Calculated properties

Compound; Symmetry; Functional; Largest local moment [μ_B]; Js [T]; Absolute spin polarisation at the Fermi level [%]; Energy by which FM order is favored over the best competing order [meV per magnetic atom]
Co3GaGe2; P6/mmm; r²SCAN; 0.92; 0.00; 0.00; -18